Calculated properties

crystal & symmetry & case & functional & remark & ²⁷Al isotropic hyperfine coupling constant [MHz] & axial part b of the aluminum-27 hyperfine interaction (A∥ = A$_{iso}$ + 2b) [MHz] \\
\hline
wurtzite AlN & P6$_{3}$mc, #186 & nearest-neighbor Ga$_\text{Al}$–Mg$_\text{Al}$ pair, charge 0, spin 1/2, about Cs symmetry, nucleus: Al with 4 N at 1.88 to 1.89 Å, 2.89 Å from the atom with the most spin & DD-PBE0 on HSE06 geometries & the isotropic part lacks core polarization & 4.32 & 0.42 \\
α-Al$_{2}$O$_{3}$ & R$\bar{3}$c, #167 & nearest-neighbor Ca$_\text{Al}$–Ge$_\text{Al}$ pair, charge -1, spin 1/2, about C3 symmetry, nucleus: Al with 6 O at 1.85 to 2.00 Å, 3.54 Å from the atom with the most spin, mean of 3 alike & PBEsol on HSE06 geometries & this charge is never the stable one; the isotropic part lacks core polarization & 5.88 & 0.71 \\